{"formula": "Mo₂ZrSe₅Te", "sg": "P3m1, no. 156", "xc": "r2SCAN+rVV10", "N(E) within ~0.2 eV of E_F [states/eV per atom]": 0.352}
{"formula": "CaAg2GeS4", "sg": "I-42m", "case": "-1.5% uniaxial strain along [001]", "xc": "r2SCAN", "V/N [Å³/atom]": 21.5}
{"formula": "Ag₂CuAu₃", "sg": "P3m1, no. 156", "xc": "PET-MAD-S 1.6 (machine-learned potential)", "lowest Γ-point phonon frequency excluding acoustic modes (imaginary reported as negative) [cm⁻¹]": 26.68}
{"formula": "BaSrAl₂F₁₀", "sg": "C2, no. 5", "case": "with the lattice vectors of BaSrGa₂F₁₀", "xc": "LDA", "theoretical smallest direct gap [eV]": 6.166}